DFT results

formula; symmetry; system; theory; remark; result
La3Co; Pnma; -; SOGGA; -; mean density of states in a window of roughly ±0.4 eV centred on E_F 1.174 states/eV per atom
monoclinic Pd4BiSe; C2/m, #12; -; LDA; -; mean density of states in a window of roughly ±0.4 eV centred on E_F 0.512 states/eV per atom
TiAl3-type TaPd3; -; Pd-site Cd (site 2 of 2), site fraction 1/27; HSE12s; -; mean density of states in a window of roughly ±0.4 eV centred on E_F 0.309 states/eV per atom
hexagonal V3S4 (trivanadium tetrasulfide); P6_3/m, #176; S-site Cl (4-fold site), x_Cl = 6.25%; r2SCAN+rVV10; -; mean density of states in a window of roughly ±0.4 eV centred on E_F 0.439 states/eV per atom
tetragonal SrAu2ZnGa; I-4m2, #119; -; HSEsol; -; mean density of states in a window of roughly ±0.4 eV centred on E_F 0.406 states/eV per atom
tetragonal V4Al5; I4/mmm, #139; vanadium-site Mn, site fraction 1/12; r²SCAN; doubtful: the cells may be in different spin or electronic states, so their differences needn't come from the stated change; "mean density of states in a window of roughly ±0.4 eV centred on E_F 0.445 states/eV per atom; DOS spin polarization near E_F -5.52 %; total spin magnetic moment of the cell 5.967 μ_B"
tetragonal In3Sn; I4/mmm, #139; Sn-site Ga, site fraction 1/8; BEEF-vdW; doubtful; mean density of states in a window of roughly ±0.4 eV centred on E_F 0.421 states/eV per atom
tetragonal Ca3Pt4Ga4; I-42m, #121; Ga-site Hg, site fraction 1/12; HSEsol; -; mean density of states in a window of roughly ±0.4 eV centred on E_F 0.293 states/eV per atom
tetragonal Ni9Ga2As; P4/mmm, #123; neutral vacant Ga site, 48 atoms per supercell; r²SCAN; -; "mean density of states in a window of roughly ±0.4 eV centred on E_F 0.668 states/eV per atom; DOS spin polarization near E_F -36.40 %; total spin magnetic moment of the cell 9.155 μ_B; largest atomic spin magnetic moment 0.498 μ_B"
hexagonal YFe6Si6; P6/mmm, #191; Si-site Sn (site 2 of 3), site fraction 1/18; BEEF-vdW; -; "mean density of states in a window of roughly ±0.4 eV centred on E_F 0.829 states/eV per atom; DOS spin polarization near E_F -32.86 %; total spin magnetic moment of the cell 25.44 μ_B; largest atomic spin magnetic moment 1.536 μ_B"
rhombohedral AgInSe2 (AISe); R-3m, #166; In-site P, site fraction 1/7; TM; -; mean density of states in a window of roughly ±0.4 eV centred on E_F 0.157 states/eV per atom
gamma-pentaniobium trisilicide; -; Si-site Pt, site fraction 1/12; r2SCAN+rVV10; -; mean density of states in a window of roughly ±0.4 eV centred on E_F 0.638 states/eV per atom
tetragonal YSc2AlC; P4/mmm, #123; -; PBEsol; doubtful: the average over energy may be far from the value at the Fermi level itself, and can even change the other way; mean density of states in a window of roughly ±0.4 eV centred on E_F 0.455 states/eV per atom
orthorhombic Sc2Mn3Zn4; Fmmm, #69; -; HISS; -; mean density of states in a window of roughly ±0.4 eV centred on E_F 0.369 states/eV per atom
monoclinic SrCa2Cu9; C2/m, #12; -; HSE06; -; mean density of states in a window of roughly ±0.4 eV centred on E_F 0.333 states/eV per atom
Mo3Al8; C2/m; Zn substituting for Al (site 4 of 4), 1 in 24; SOGGA11; -; mean density of states in a window of roughly ±0.4 eV centred on E_F 0.297 states/eV per atom
orthorhombic Ca2Ni4PAs3; C222, #21; -; r2SCAN+SOC; -; mean density of states in a window of roughly ±0.4 eV centred on E_F 0.563 states/eV per atom
Zr4Mo4SiGe3; Pm; -; r2SCAN+SOC; -; mean density of states in a window of roughly ±0.4 eV centred on E_F 0.437 states/eV per atom
monoclinic CoPd3Si4; Pm, #6; Si-site Bi (site 4 of 4), site fraction 1/16; r²SCAN; -; mean density of states in a window of roughly ±0.4 eV centred on E_F 0.276 states/eV per atom
tetragonal MgTiCu4In2; P4/mmm, #123; -; r2SCAN+SOC; -; mean density of states in a window of roughly ±0.4 eV centred on E_F 0.332 states/eV per atom
Hf4ZrCN4; I4mm; neutral C vacancy, 50-atom cell; HSE06; -; mean density of states in a window of roughly ±0.4 eV centred on E_F 0.240 states/eV per atom
tetragonal ScTiO; P4/nmm, #129; neutral vacant Sc site, 24 atoms per supercell; r²SCAN; -; mean density of states in a window of roughly ±0.4 eV centred on E_F 0.641 states/eV per atom
rhombohedral TiV2NiSi2; R-3m, #166; neutral vacant Ni site, 24 atoms per supercell; SG4; -; mean density of states in a window of roughly ±0.4 eV centred on E_F 1.038 states/eV per atom
cubic Ti6Rh7Al16; Fm-3m, #225; neutral vacant Al site (9-fold site), 29 atoms per supercell; SCAN; -; mean density of states in a window of roughly ±0.4 eV centred on E_F 0.613 states/eV per atom